DFT results

Compound; Symmetry; System; Functional; Remark; Result
Sc3FeC3; Cmcm; Mo substituting for Fe, 1 in 4; PET-OMat-S (machine-learned potential); -; substitutional energy 0.09 eV
BaIrZnIn; R3m; Cd substituting for Zn, 1 in 8; optB88-vdW; -; electronic density of states near the Fermi level (within about 0.4 eV) 0.587 states/eV per atom
AgAl6; R-3m; neutral Al vacancy (site 3 of 3), 28-atom cell, Ag-rich; r2SCAN; doubtful; formation energy E_f 0.92 eV
W2Ru3Ir3; Pm; neutral Ir vacancy defect (site 2 of 3), 32-atom cell, from the pure elements; SOGGA11; doubtful: it includes the strain energy of another functional's geometry; formation energy E_f 3.11 eV